Q: What does r²SCAN+rVV10 give for the (10-11) surface of BeCrO4 (space group P3121) (remark: about 0.9 eV more on a face of like energy)?
A: The semilocal ionisation energy is 8.37 eV and the semilocal electron affinity is 5.52 eV.

Q: What does r²SCAN give for the (100) surface of orthorhombic LaScO3 (space group Pnma)?
A: The semilocal ionisation energy is 6.20 eV and the semilocal electron affinity is 1.70 eV.